DFT results

Compound, Case, Theory, Remark, Result
unsupported 5-cation-layer Hf0.5Zr0.5O2 (100) slab cleaved from the antipolar Pbca phase, "10.0 x 5.2 x 5.1 Å reference cell for hkl, interleaved Hf and Zr planes, uncovered surfaces", r2SCAN+rVV10, not checked against measurements; the k-mesh can miss a band edge, ionization energy of the surface with the higher vacuum level 7.47 eV; ionization potential (IP) at the face with the lower vacuum level 7.18 eV; EA (higher-vacuum-level surface) 3.51 eV; lower-vacuum-level-side electron affinity 3.22 eV; computed electronic band gap (counting any surface states) 4.0 eV
free-standing (100) slab of nonpolar orthorhombic (Pbcn) HfO2 with 6 cation layers, "ε∥ = -3% (biaxial), both faces clean, (hkl) in the 4.9 × 5.7 × 5.2 Å setting", HSE06 on r2SCAN+rVV10 geometries, "not checked against measurements; the film left that phase as it relaxed, and what it became depends on the search; the k-mesh can miss a band edge", ionization energy averaged over both surfaces 8.37 eV; electron affinity averaged over both surfaces 3.13 eV; computed electronic band gap (counting any surface states) 5.2 eV
a free-standing (001) film of 3 cation layers cut from monoclinic (P21/c) ZrO2, bare, r2SCAN+rVV10, not checked against measurements; it may have no barrier to the lower form; only metastable; the k-mesh can miss a band edge, ionization energy of the surface with the higher vacuum level 7.31 eV; ionization potential (IP) at the face with the lower vacuum level 7.08 eV; EA (higher-vacuum-level surface) 3.38 eV; lower-vacuum-level-side electron affinity 3.15 eV; computed electronic band gap (counting any surface states) 3.9 eV